compound & space group & case & method & compression modulus [GPa] & expt. \\
\hline
monoclinic Pd$_4$BaSe$_6$ & C2/m, monoclinic & - & r2SCAN & 34 & - \\
trigonal PbHgSr & P3m1, trigonal & - & r2SCAN & 33 & - \\
NaZn4As3 & R-3m & - & r2SCAN & 49 & - \\
cubic perovskite BaRuO3 & Pm-3m & - & r2SCAN & 175 & - \\
hexagonal GaAu$_2$Mg & P6$_3$/mmc, hexagonal & - & PBE & 92 & - \\
tetragonal AlBe$_2$Ni$_5$ & P4/mmm, tetragonal & - & r2SCAN & 200 & - \\
orthorhombic Au$_2$La & Imma, orthorhombic & - & PBE & 65 & - \\
rhombohedral SnTl$_4$Te$_3$ & R$\bar{3}$m, rhombohedral & - & r2SCAN+rVV10 & 26 & - \\
trigonal Al$_2$ZnNi$_3$ & P$\bar{3}$m1, trigonal & non-spin-polarized & r2SCAN & 174 & - \\
ilmenite-type silver bismuthate & - & - & r2SCAN+rVV10 & 93 & - \\
orthorhombic In$_7$Au$_6$La$_5$ & Amm2, orthorhombic & - & r2SCAN & 77 & - \\
rhombohedral Ga$_2$YGe$_2$ & R$\bar{3}$m, rhombohedral & - & r2SCAN & 70 & - \\
Y2Au2In & P4/mbm & - & r2SCAN & 89 & - \\
monoclinic aluminium orthophosphate & P2/c, monoclinic & - & r2SCAN & 282 & AlPO4 (berlinite, P3121): bulk modulus 29.3 GPa (single crystal, 298 K, adiabatic) \\
tetragonal Ru$_2$NaAs$_2$ & I4/mmm, tetragonal & non-spin-polarized & r2SCAN & 80 & - \\
cubic Ir$_2$Ho & Fd$\bar{3}$m, cubic & - & PBE & 202 & - \\
monoclinic IrPt$_2$Si & C2/m, monoclinic & non-spin-polarized & r2SCAN & 252 & - \\
LuAcWO6 & P-31c & - & r2SCAN & 125 & - \\
tetragonal ZrPbO$_4$ & P$\bar{4}$2$_1$m, tetragonal & - & r2SCAN & 144 & - \\
tetragonal NiCoZr$_4$ & I422, tetragonal & - & r2SCAN & 112 & - \\
Li2CuNbO4 & Cmcm & no spin & r2SCAN & 54 & - \\
tetragonal Bi$_2$SnYb$_3$Li$_4$ & I4mm, tetragonal & - & r2SCAN+rVV10 & 35 & - \\
orthorhombic Ir$_3$GaSe$_5$ & Pmn2$_1$, orthorhombic & - & r2SCAN+rVV10 & 144 & - \\
monoclinic PaLu$_2$S$_4$ & P2/m, monoclinic & non-spin-polarized & r2SCAN & 79 & - \\